Computed values

When GaIn6P7 (space group Imm2, orthorhombic) is calculated with r2SCAN meta-GGA, the unit-cell edge length a is 4.127 Å, the lattice constant b is 28.93 Å and the c is 5.841 Å.
We ran DFT (PBEsol) on SnTe8Zr3 (space group P6_3mc, hexagonal) and found that its unit-cell edge length a is 7.970 Å and its c is 13.53 Å.
When Zr replacing Am in Am1 Sb1 (space group No. 166) (1 in every 14 substituted) is calculated with DFT (PBEsol), the unit-cell edge length a is 4.349 Å, the c is 10.83 Å, the average nearest-neighbor distance at the 6-coordinate dopant site is 2.963 Å and the volume change per atom is -1.778 %.
When As substituting for S (site 2 of 6) in MgCd5S6 (space group P3m1) (1 in 18) is calculated with r2SCAN meta-GGA, the unit-cell edge length a is 4.135 Å, the c is 20.34 Å, the average nearest-neighbor distance at the 4-coordinate dopant site is 2.590 Å and the volume change per atom is 0.638 %.